Calculated properties

compound & symmetry & system & method & remark & result \\
\hline
Be/Hf co-doped rocksalt AlN with 25% Be and 25% Hf on the cation sites & - & relaxed lattice parameters and positions (zero stress), one Al24Be12Hf12N48 SQS, no configurational averaging & r2SCAN & not checked against measurements & lattice constant a 4.231 Å \\
gaseous GaH2(OSiMe3) & - & name: dihydrido(trimethylsiloxo)gallium & binary-encounter-Bethe (BEB) theory on G0W0 levels//ωB97X-D3(BJ) & not checked against measurements & electron energy at the peak of the ionization cross section 74 eV \\
amorphous In-Ga-Zn oxide (In:Ga:Zn = 2:1:3) & - & O atom (bonded to 1 In, 1 Ga and 2 Zn; 3.15 Å from the defect) at an O vacancy (charge 0; the missing O was bonded to 2 In and 2 Zn; nearest metals In at 1.3 Å, Zn at 2.1 Å, In at 2.4 Å, Zn at 3.1 Å and Zn at 3.1 Å) & r2SCAN & such values missed their lab check; a learned potential made the glass & quadrupole coupling C_Q of ¹⁷O 2.51 MHz; field-gradient asymmetry η 0.55 \\
Al3Ti(110) slab with one Sc atom substituted at the Ti site 4.0 Å below its Al-terminated surface & - & - & r2SCAN+rVV10 on rescaled rev-vdW-DF2 geometries & the same calculation in rev-vdW-DF2 missed its lab check on pure metals & substitution energy (Sc taken from solid Sc, Ti returned to solid Ti) 0.27 eV \\
O vacancy decorated with 2 F atoms in the interfacial region of orthorhombic Hf0.5Zr0.5O2(100) on amorphous Al2O3 & - & 0.0 Å from interface 1 on the amorphous Al2O3 side & r2SCAN & one site in one model; not checked against measurements & binding energy (positive if bound) relative to 2 free F atoms (charge 0 before and after) 12.11 eV; binding energy (positive if bound) relative to 2 free F atoms (charge -1 before and after) 12.06 eV; binding energy (positive if bound) relative to 2 free F atoms (Fermi level at the CBM of orthorhombic Hf0.5Zr0.5O2) 12.11 eV \\
surface-hydroxylated anatase TiO2(001) (4.7 OH_t/nm²) & - & F atom (bonded to Mo; F-Mo 1.84 Å; one of 2 alike) of intact adsorbed MoF6, adsorbed at a surface density of 0.78 × 10¹⁴ per cm² & PBEsol ΔSCF on r2SCAN+rVV10 geometries & not checked against measurements; the real surface's full reconstruction is left out; at best metastable, as a reacted form is lower; less sure, as electrons probably drifted into a level that the hole pulls down & core-level F 1s binding-energy shift (relative to F bonded to Mo in gaseous MoF6) -2.69 eV \\
non-crystalline InGaZnO4 & - & reaction Zn-O + H2 → Zn-H + H-O of one molecule with one Zn-O bond, at one 1.99 Å bond picked for a low product, with the attacked Zn bonded to 4 O, and the leaving O to 1 Ga, 1 Zn and 1 In at angles of 100° and 116° to the bond & transition-state theory on r2SCAN+rVV10 & not checked against measurements; a learned potential made the glass; other bonds change too; may be several orders of magnitude too high; the search is unsure in glasses with a metal; reducing the cations instead may be far more favourable; no tunnelling or back reaction & log10 of the rate constant in s⁻¹ (once the molecule is beside the bond, 25 °C) 5.7 \\
OH-terminated α-cristobalite SiO2(101) with 4.9 single Si-OH groups per nm² & - & band of the Mo-Cl stretch of Cl bonded to Mo (one mode per cell) at the reacting site after the step O-MoCl3(OH)* + H2O → O-MoCl2(OH)2* + HCl (earlier: MoCl5 binds at O-H and loses Cl as HCl, then H2O replaces the grafted group's Cl with OH, releasing HCl), cell area 1.6 nm² & PBEsol & the product may have lower forms & mean length of the stretching bonds 2.264 Å \\
amorphous InZnO_x (In/Zn = 1/2) & - & O atom (bonded to 3 In and 1 Zn; 3.94 Å from the defect) at an O vacancy holding one H (charge +1; as H on metal; the missing O was bonded to 4 Zn; nearest metals Zn at 1.9 Å, Zn at 1.9 Å, Zn at 2.0 Å, Zn at 2.5 Å and Zn at 3.5 Å) & LAK on r2SCAN geometries & such values missed their lab check; a learned potential made the glass & quadrupole coupling C_Q of ¹⁷O -1.79 MHz \\
HfC (hafnium carbide) & Fm-3m & under uniaxial tension along [111], all other stress components relaxed & r2SCAN & past the first instability in r2SCAN & transverse strain (perpendicular to the load and to [1-10], at 32.5% tensile strain) -4.0 %; transverse strain (perpendicular to the load and to [1-10], at 35% tensile strain) -4.3 %; transverse strain (perpendicular to the load and to [1-10], at 37.5% tensile strain) -4.7 %; transverse strain (perpendicular to the load and to [1-10], at 40% tensile strain) -5.1 % \\
AuAl2 (purple plague) & Fm-3m & La at the Au position & r2SCAN & not checked against measurements & solution energy (against bulk La and bulk Au) 3.73 eV \\
CH3 on Si-terminated NbSi2(10-12) with 16.3 F atoms per nm² preadsorbed & - & surface cell area 1.53 nm² & rev-vdW-DF2 & the surface itself rearranges; the layer rearranges into a higher form than its reference, and a lower one may exist; the layer has a lower arrangement that the search missed; may include a further rebuilding of the surface & net Bader charge on the adsorbate -0.51 e; work function change on adsorption 0.02 eV; highest harmonic wavenumber of the adsorbate 3062 cm-1 \\
non-crystalline ZrF4 & - & ligand transfer F* + Hhfac → hfac* + HF, which hands hfac to a top Zr atom (originally bonded to 6 F), 1.39 nm² surface cell & RPBE//r2SCAN+rVV10 & r2SCAN+rVV10 missed its lab check on barriers; one site of one small amorphous model; the saddle may be that of another motion & activation barrier (from the adsorbed state) 0.75 eV; transition-state energy (relative to the separated reactants) 1.22 eV; reverse barrier (from the adsorbed products) 0.10 eV \\
β-Si3N4(0001) with OH and NH coverages of 6.0 and 6.0 nm⁻² & - & band of the symmetric Hf-N stretch of N bonded to two C and Hf (mixed with the rock of CH3 bonded to N; symmetric N-C stretch of CH3 bonded to N; one mode per cell) at the reacting site after the step O-H* + Hf(NMe2)4 → O-Hf(NMe2)3* + HNMe2, cell area 1.5 nm² & rev-vdW-DF2 & such values missed their lab check in r2SCAN+rVV10; the product may have lower forms; less sure, as it couples to atoms that were held & harmonic wavenumber 524 cm-1 \\
Si (silicon) & - & S at a substitutional site neighboring Zn at a substitutional site, charge +1, spin 1/2, about Cs symmetry, nucleus: Si with 3 Si at 2.32 to 2.36 Å and 1 Zn at 2.41 Å, with the most spin, mean of 2 alike & HSE06 & probably depends on the cell's size & net spin on the atom (in its Voronoi cell) 0.156 electrons; net s spin on the atom (in its PAW sphere) 0.007 electrons; net p spin on the atom (in its PAW sphere) 0.066 electrons; net d spin on the atom (in its PAW sphere) 0.002 electrons \\
the reaction SiH3N(CH3)2* → SiH2N(CH3)2* + H* on Si-terminated PtSi(011) (axes b < a < c) precovered with 3.8 N(CH3)2 per nm² & - & 1.58 nm² cell & RPBE//rev-vdW-DF2 & the reactant is unbound in this method, so this means little & activation barrier from the adsorbed reactant 0.34 eV \\
Mg atom on the Ga site of a Ga dangling bond backed by three N, near the interface of Si3N4 on the polar faces of GaN & - & depth 0.6 Å in the GaN, Ga-polar (0001) face against Si3N4, interface 1 & HISS & one site in one model; the defect moves or rebonds away from this site; the same calculation in HSE06 missed its lab check & transition level above valence band of GaN (0/-2) 3.65 eV \\
the aqueous oxidation of the Ge-Ge bond of Ge(GeH3)2(OH)-GeH3 (a cluster model of germanium) by H2O2 with F⁻ & - & 3 further explicit waters, etchant at 1 mol/L, its parts already together, multistep oxidation & r2SCAN-D4/SMD//B3LYP-D4 & this method missed its lab check; the change with temperature is unreliable; ωB97M-V's barriers for Ge and SiGe are far above those from measured etch rates & log10 of the Eyring rate per bond in s⁻¹ (80 °C, 1 mol/L of preassociated etchant) -1.2 \\
amorphous InZnO_x (In/Zn = 2/1) & - & In atom (bonded to 5 O; 2.87 Å from the defect) at interstitial H (charge +1; as a hydroxyl; nearest metals Zn at 2.4 Å, Zn at 2.6 Å, In at 2.7 Å, In at 2.9 Å and In at 2.9 Å) & HSE06 on r2SCAN geometries & such values missed their lab check, which had only other elements; a learned potential made the glass & quadrupole coupling C_Q of ¹¹⁵In -109 MHz \\
amorphous GaZnO_x (Ga/Zn = 1/1) & - & Ga atom (bonded to 4 O at 1.82 to 1.88 Å) (the higher in coupling of 2 such), undefected host, quenched structure no. 3 & r2SCAN with semicore states & such values missed their lab check; a learned potential made the glass & quadrupole coupling C_Q of ⁷¹Ga 14.5 MHz \\
interstitial H near the interfaces of the ZrO2/SiO2 stack on Si(001) & - & 0.3 Å into a-SiO2 from interface 4, where SiO2 meets the lower (001) face of Si, +1 charge: 1 O neighbour(s), -1 charge: 1 Si neighbour(s) & HSE06 & one site in one model; shallow levels aren't counted; its depth differs with its charge & stable charge with the Fermi level at the VBM of Si 1 e; stable charge with the Fermi level at the CBM of Si -1 e \\
tungsten vacancy near the interface of amorphous HfO2 on monolayer WSe2 & - & interface 1, 3.2 Å into the single-layer WSe2, bonded to 6 Se & HSE06+D3(BJ) & one site in one model; the carrier is trapped on other atoms nearby; a broken-symmetry spin state & net spin moment (charge state -4) 0.00 μB; shortest distance across the vacancy, Se-Se (charge state -4) 3.17 Å; largest Hirshfeld spin of one atom, on W (charge state -4) 0.54 μB \\
bilayer of boron phosphide on MoSSe (S-Mo-Se from the bottom) in AbA Bc stacking & - & registry given bottom first, anions in caps, strained to a shared lattice constant a & r2SCAN+rVV10 & not checked against measurements & interlayer spacing between the facing atomic planes 3.456 Å; electrostatic potential step (vacuum above minus below) 867.7 mV; interlayer shear mode of rigid layers 28.4 cm-1; interlayer breathing mode of rigid layers 55.4 cm-1; electron transfer from the lower layer to the upper -5.71 ×10¹² cm⁻² \\
amorphous In-Ga-Zn oxide (In:Ga:Zn = 3:1:1) & - & O atom (bonded to 3 In and 1 Zn; 2.66 Å from the defect) at an O vacancy (charge +2; the missing O was bonded to 4 In; nearest metals In at 2.2 Å, In at 2.5 Å, In at 2.6 Å, In at 2.7 Å and In at 3.1 Å) & r2SCAN & not checked against measurements; a learned potential made the glass; without the cell's charged background, about 0.2 eV higher per unit of positive charge; with the core hole its sign may differ & initial-state O 1s binding-energy shift (relative to its element's mean in the defect-free film) 0.94 eV; initial-state O 1s binding-energy shift (relative to the same atom without the defect) 0.42 eV \\